DFT results

SOI2 (P21/c), at 1 GPa
functional: rev-vdW-DF2
direction-averaged hole mass m$_h$ (harmonic mean): 0.769 m₀

Pb$_3$O$_4$ (trilead tetraoxide) (#55), -0.5% biaxial strain in the (001) plane
functional: DFT (PBEsol)
direction-averaged hole mass m$_h$ (harmonic mean): 0.413 m₀
E$_{strained}$ − E$_{unstrained}$: 0.224 meV atom⁻¹
avg. in-plane stress (+ = tension): -0.435 GPa

C$_2$H$_7$NS (#9), at 1.5 GPa
functional: r2SCAN+D3(BJ)
direction-averaged hole mass m$_h$ (harmonic mean): 1.152 m₀

Mg$_3$Hg$_2$S$_4$Se (#119)
functional: MGGAC
direction-averaged hole mass m$_h$ (harmonic mean): 0.574 m₀